Computed values

Within DFT (r2SCAN), a dilute Si impurity in Al3 Hf3 N1 (Fd-3m) (remark: it replaces Al; with a chemical potential of -0.55 eV for the replaced atom) is found to have an E_sol relative to the pure solute element of -0.54 eV.

A dilute Sn impurity in As1 Co1 Nb1 (Pnma) was studied in DFT (r2SCAN) (remark: it replaces As; with a chemical potential of -1.25 eV for the replaced atom), where its E_sol relative to the pure solute element equals 0.55 eV.

A dilute Al impurity in Co3 Ru1 (P-6m2) was studied in DFT (r2SCAN) (remark: it replaces Ru; with a chemical potential of 0.0 eV for the replaced atom), where its E_sol relative to the pure solute element equals -1.30 eV.

Within DFT (r2SCAN), a dilute Co impurity in hexagonal WC (P-6m2) (remark: it replaces W; with a chemical potential of -0.35 eV for the replaced atom) is found to have an E_sol relative to the pure solute element of 2.70 eV.

Within DFT (r2SCAN), a dilute Bi impurity in Ga2 O6 Ti7 (C2/m) (remark: it replaces Ga; with a chemical potential of -0.45 eV for the replaced atom) is found to have an E_sol relative to the pure solute element of 1.81 eV.

A dilute Co impurity in antiperovskite Ti3AlC was studied in DFT (r2SCAN) (remark: it replaces Al; with a chemical potential of -0.95 eV for the replaced atom), where its E_sol relative to the pure solute element equals 0.08 eV.

Within DFT (r2SCAN), a dilute Y impurity in tetragonal SrRuO3 (I4/mcm) (remark: it replaces Ru; with a chemical potential of -1.12 eV for the replaced atom) is found to have an E_sol relative to the pure solute element of -7.41 eV.

A dilute S impurity in Cr3 N1 Nb3 (Fd-3m) was studied in DFT (r2SCAN) (remark: it replaces Cr; with a chemical potential of 0.0 eV for the replaced atom), where its E_sol relative to the pure solute element equals -1.25 eV.

A dilute Hf solute on Nb's site in NbO (Pm-3m) was studied in DFT (r2SCAN) (remark: with a chemical potential of -0.38 eV for the replaced atom), where its E_sol relative to the pure solute element equals -1.52 eV.

Within DFT (r2SCAN), a dilute Mn impurity in Co1 Ga2 Zr6 (P-62m) (remark: it replaces Ga; with a chemical potential of -1.59 eV for the replaced atom) is found to have an E_sol relative to the pure solute element of 0.03 eV.

A dilute Sb impurity in epsilon-W2C was studied in DFT (r2SCAN) (remark: it replaces W; with a chemical potential of 0.0 eV for the replaced atom), where its E_sol relative to the pure solute element equals 4.50 eV.

The dilute point defect C_Ge in A15 Cr3Ge was studied in DFT (r2SCAN) (remark: with a chemical potential of -0.03 eV for the replaced atom), where its E_sol relative to the pure solute element equals 3.08 eV.

Within DFT (r2SCAN), a dilute P impurity in alpha-Hf (remark: it replaces Hf) is found to have an E_sol relative to the pure solute element of -0.60 eV, a dissolution energy at saturation of 2.84 eV and a solute misfit volume of -13.7 Å³ per solute atom.

A dilute P impurity in Co1 Ni3 Si8 (Pm-3m) was studied in DFT (r2SCAN) (remark: it replaces Si; with a chemical potential of -0.21 eV for the replaced atom), where its E_sol relative to the pure solute element equals 0.54 eV.

Within DFT (r2SCAN), a dilute P impurity in Rh4 Si5 (P2_1/m) (remark: it replaces Si; with a chemical potential of -0.1 eV for the replaced atom) is found to have an E_sol relative to the pure solute element of -0.06 eV.

Within DFT (r2SCAN), a dilute Ga impurity in Ge6 Hf1 Mn6 (P6/mmm) (remark: it replaces Ge; with a chemical potential of 0.0 eV for the replaced atom) is found to have an E_sol relative to the pure solute element of -0.15 eV.

Within DFT (r2SCAN), a dilute Co solute in rock-salt TiC (Fm-3m) (remark: it replaces Ti; with a chemical potential of -1.96 eV for the replaced atom) is found to have an E_sol relative to the pure solute element of 2.57 eV.

Within DFT (r2SCAN), a dilute As impurity in tetragonal Mo5Si3 (I4/mcm) (remark: it replaces Si; with a chemical potential of -0.75 eV for the replaced atom) is found to have an E_sol relative to the pure solute element of 0.18 eV.

Within DFT (r2SCAN), a dilute Au solute in Mg5Pd2 (P63/mmc) (remark: it replaces Pd; with a chemical potential of -1.46 eV for the replaced atom) is found to have an E_sol relative to the pure solute element of -1.49 eV.

A dilute Sn impurity in In3 Ir2 Ni1 Y3 (P-62m) was studied in DFT (r2SCAN) (remark: it replaces In; with a chemical potential of -0.73 eV for the replaced atom), where its E_sol relative to the pure solute element equals -1.03 eV.

A dilute Ag impurity in Hf2 Si1 (I4/mcm) was studied in DFT (r2SCAN) (remark: it replaces Si; with a chemical potential of -2.37 eV for the replaced atom), where its E_sol relative to the pure solute element equals 0.85 eV.

Within DFT (r2SCAN), a dilute Si impurity in CsCl-type TiRe (remark: it replaces Re; with a chemical potential of -0.52 eV for the replaced atom) is found to have an E_sol relative to the pure solute element of -1.44 eV.

A dilute In impurity in Mo4 Sc1 Zr1 (F-43m) was studied in DFT (r2SCAN) (remark: it replaces Mo; with a chemical potential of 0.0 eV for the replaced atom), where its E_sol relative to the pure solute element equals 0.37 eV.

Within DFT (r2SCAN), a dilute Cu impurity in Ga3 Hf2 (Fdd2) (remark: it replaces Ga; with a chemical potential of -0.39 eV for the replaced atom) is found to have an E_sol relative to the pure solute element of 0.15 eV.

A dilute Si solute in Zr3Se (Pnma) was studied in DFT (r2SCAN) (remark: it replaces Se; with a chemical potential of -3.17 eV for the replaced atom), where its E_sol relative to the pure solute element equals -2.48 eV.

A dilute Sn impurity in L12 Cu3Al was studied in DFT (r2SCAN) (remark: it replaces Al; with a chemical potential of -0.61 eV for the replaced atom), where its E_sol relative to the pure solute element equals 0.61 eV.

A dilute Au impurity in Ce2 In8 Pt1 (P4/mmm) was studied in DFT (r2SCAN) (remark: it replaces Pt; with a chemical potential of -2.02 eV for the replaced atom), where its E_sol relative to the pure solute element equals -0.83 eV.

A dilute Al solute in CrB-type VB (Cmcm) was studied in DFT (r2SCAN) (remark: it replaces V; with a chemical potential of -1.21 eV for the replaced atom), where its E_sol relative to the pure solute element equals 0.83 eV.

Within DFT (r2SCAN), a dilute Si impurity in hcp Ru (remark: it replaces Ru) is found to have an E_sol relative to the pure solute element of -0.43 eV, a dissolution energy at saturation of 0.89 eV, a solute misfit volume of -0.9 Å³ per solute atom and an E_bind of the solute with its most strongly bound neighboring vacancy of 0.32 eV.

The dilute point defect Y_Al in Al8 C3 N4 (R-3m) was studied in DFT (r2SCAN) (remark: with a chemical potential of -0.39 eV for the replaced atom), where its E_sol relative to the pure solute element equals -0.13 eV.

A dilute La impurity in As3 In4 Sb1 (P-43m) was studied in r²SCAN+rVV10 (remark: it replaces In; with a chemical potential of -0.4 eV for the replaced atom), where its E_sol relative to the pure solute element equals -1.58 eV.

A dilute Si solute in Ir3Se8 (R-3) was studied in DFT (r2SCAN) (remark: it replaces Se; with a chemical potential of -0.08 eV for the replaced atom), where its E_sol relative to the pure solute element equals -1.65 eV.